Calculated properties

Q: What does DFT (r2SCAN) give for TiMnNi2Ga2 [P63/mmc]?
A: The computed band gap E_g is 0.00 eV.

Q: What does r2SCAN+rVV10 give for rock-salt cesium fluoride?
A: The formation enthalpy is -2.92 eV per atom.
In the lab, CsF (Fm-3m) shows a formation enthalpy of -553 kJ/mol (298 K).

Q: What does DFT (r2SCAN) give for Os₆HfGd₂ [R3̄m]?
A: The formation energy with respect to competing phases is 51 meV atom⁻¹, the cohesive energy per atom is 7.30 eV per atom and the N(E_F) is 0.76 per eV per atom.

Task: estimate the r2SCAN+rVV10 result for Cs2KBiCl6 [P21/c] (remark: the crystal is unstable).
Answer: hydrolysis energy (forming HCl) 1.05 eV per H₂O